Computed values

Ta4C2SiGe [P-6m2], neutral Ge on the Si site (GeSi), 32-atom cell by r²SCAN+SOC -> DOS within ~0.4 eV of E_F 0.308 states/eV per atom
Cu3Au-type Cu3Pt by HSE06 hybrid DFT -> DOS within ~0.4 eV of E_F 0.278 states/eV per atom
YbMgSn [P31m], Ga substituting for Sn (next to 3 Mg and 6 Yb), 1 in 9 by r2SCAN meta-GGA -> relative change in mean atomic volume -1.334 %
Cu2NiCo2 [I4mm], (110) face, 5.2 Å film by HISS (remark: doubtful: the cells may be in different spin or electronic states, so their differences needn't come from the stated change) -> net magnetization 0.98 μB/atom
Cs2GeI4 [I4/mmm], neutral vacant Ge site (VGe), 35-atom cell by r²SCAN+rVV10 (remark: doubtful: the moment doesn't fit the electron count, so bands are partly filled on this k-mesh) -> net μ_spin per cell 0.502 μ_B, highest spin magnetic moment among all atomic sites 0.036 μ_B
Ga3NiRh2Hf3 [P-62m], (10-10) face, 18.4 Å film by DFT (PBEsol) -> E_vac − E_F 4.11 eV
LaY4Al2 [R-3m], (10-11) surface, 4.5 Å film by HSE06 hybrid DFT -> E_vac − E_F 3.17 eV
SrFe2In3 [Cmcm], Ru substituting for Fe, 1 in 8 by WC (remark: not the ground state) -> DOS within ~0.4 eV of E_F 0.858 states/eV per atom, spin polarisation in the vicinity of the Fermi level -46.16 %, net μ_spin per cell 17.11 μ_B, highest spin magnetic moment among all atomic sites 2.607 μ_B
ZnCaSi [P63/mmc] by DFT-LDA -> DOS within ~0.2 eV of E_F 0.200 states/eV per atom
La2Mg6Ge3, (10-10)-cut slab, about 7 Å thick (on the ordered crystal's own axes) by DFT (PBEsol) -> lattice parameter along the a axis 4.333 angstrom, unit cell dimension b 8.196 angstrom, average distance from each atom to its closest neighbor 2.777 angstrom, thickness excluding van der Waals radii 5.378 angstrom
Nb3Ta4 [R-3m] by PET-OMAD-S (machine-learned potential) -> ΔH_f 0.00 eV atom⁻¹
Bi2Sr2O5 [P21/m], substitutional Mg on the Bi site (MgBi) (site 1 of 2), 1 in 8 by DD-RSH-CAM (remark: doubtful) -> calculated largest energy gap near the Fermi level 2.183 eV
CaSrBa2Te4 [P2/m] by TM (remark: doubtful) -> electron effective mass m* 0.36 m_e
Heusler AlPd2Ti, (110) face, 10.9 Å film by r2SCAN meta-GGA -> DOS within ~0.2 eV of E_F 0.697 states/eV per atom
AuNaSe2 [P21/c], neutral O interstitial defect (O_i), 32-atom cell by r2SCAN meta-GGA -> largest displacement magnitude among host-lattice atoms 0.396 angstrom
TiZr2Mg2 [I4/mmm] by HSE06 hybrid DFT -> DOS within ~0.2 eV of E_F 0.483 states/eV per atom
SiSbTe3 [R-3] by HSE06+D3(BJ) -> strong-absorption onset (α = 10 μm⁻¹) 1.596 eV, reflectance R at λ = 589 nm 48.09 %, refractive index at a wavelength of 589 nm 4.842, extinction coefficient κ (λ = 589 nm) 1.784, refractive index at a wavelength of 193 nm 1.359, extinction coefficient κ (λ = 193 nm) 1.898
WYN3 [C2/m], (010) face, 3.6 Å film by HSE06 hybrid DFT -> calculated lowest direct bandgap 1.970 eV
Rh2MgSi [Cmcm], (001) face, 10.5 Å film by HSE06 hybrid DFT -> calculated VBM–CBM gap 0.00 eV
Ag2RuSc3 [P4/mmm], neutral vacant Ru site (VRu), 24-atom cell, from the pure elements by DFT (PBEsol) -> defect formation enthalpy ΔH_f 2.01 eV
Ni2PtPdSi2 [P21/m] by r2SCAN meta-GGA -> density 10.42 g/cc, average distance from each atom to its closest neighbor 2.318 angstrom, lattice parameter along the a axis 6.035 angstrom, unit cell dimension b 3.551 angstrom, c-axis length 7.066 angstrom, cell angle beta (conventional cell) 90.11 °
AlPt6Y2 [C2/m] by PET-MAD-S 1.6 (machine-learned potential) -> G_H 50.94 GPa, Young's modulus E in the Hill approximation 137.5 GPa, polycrystalline Poisson's ratio ν (Hill average) 0.350, speed of sound (longitudinal, polycrystalline) 3.957 km s⁻¹, polycrystalline transverse sound velocity 1.903 km s⁻¹, Debye temperature from elastic wave velocities 242.8 K
RhCrAs [P-62m], (10-10) face, 16.6 Å film by DFT (PBEsol) (remark: not the ground state) -> DOS within ~0.2 eV of E_F 0.867 states/eV per atom, spin polarisation in the vicinity of the Fermi level 37.69 %, highest spin magnetic moment among all atomic sites 3.320 μ_B
AlNi8Zr3 [Cm], substitutional Nb on the Zr site (NbZr) (next to 1 Al, 12 Ni and 3 Zr), 1 in 9 by r2SCAN meta-GGA -> DOS within ~0.4 eV of E_F 0.768 states/eV per atom